Computed values

compound, space group, case, method, remark, result
AuPd2Zn, Fm-3m, -, HSE06, -, electronic DOS in a window of about ±0.2 eV centered on the Fermi energy 0.168 states/eV per atom; average band velocity magnitude at EF 10.53 10⁵ m/s
HfSe2TaTe2, Cm, "sheet, 1 layer", r2SCAN, doubtful, workfunction 4.50 eV
I4In2RbTl, P2/m, -, LDA, doubtful, electron effective mass 0.29 m₀
Fe3Mn13, Amm2, "nickel-for-iron substitution (next to 2 Fe and 10 Mn), 1 in 6", PET-OMat-S (machine-learned potential), -, substitution energy E_sub 0.05 eV
Co4Cr3Ge4Mn5, P-43m, -, MACE-MPA-0 (machine-learned potential), -, transverse sound velocity vt of the polycrystalline aggregate 3.131 km s⁻¹; Debye temperature derived from elastic moduli 453.4 K
CaZn11, I4_1/amd, "silver-for-zinc substitution (site 1 of 3), 1 in 22", r2SCAN, -, substitution energy E_sub -0.19 eV
Al5P4Sb, Cm, "neutral vacancy on the aluminum sublattice (site 3 of 5), 50-atom cell, from the pure elements", PBEsol, -, defect formation enthalpy ΔHf 2.80 eV
CoTa5(100) surface, C2/m, 14.4 Å film, HSE12s, -, workfunction 4.04 eV
CuGeSr(11-20) surface, P-6m2, 10.4 Å film, r2SCAN+D3(BJ)+SOC, -, workfunction 3.37 eV
Ag2Cu3Pt(110) surface, Pmmm, 6.6 Å film, r2SCAN, -, computed VBM–CBM gap 0.00 eV
Al4Ni3Pt, I4/mmm, -, HSE06, -, electronic DOS in a window of about ±0.4 eV centered on the Fermi energy 0.317 states/eV per atom
AcF6Ga(11-20) surface, R-3m, 3.6 Å film, HISS, -, conduction band minimum below the vacuum level 2.28 eV
MgMnP, P4/nmm, "(100) surface, 9.3 Å film", r2SCAN, -, workfunction 4.24 eV
Al2S2Se, Cc, -, PBE0-1/3, doubtful: it includes the strain energy of another functional's geometry, mixing energy relative to Al2S3 and Al2Se3 in the Imm2 structure 4.749 meV per atom
double perovskite AlO6Sr2Ta, -, "molybdenum-for-aluminum substitution, 1 in 4", PBEsol+SOC, -, net spin magnetization integrated over the cell 2.991 μ_B; maximum local spin moment 1.983 μ_B; maximum absolute local orbital moment 0.062 μ_B
AlCTi2 MAX phase, -, "sulfur-for-carbon substitution, 1 in 8", PBEsol+U, -, electronic DOS in a window of about ±0.4 eV centered on the Fermi energy 0.424 states/eV per atom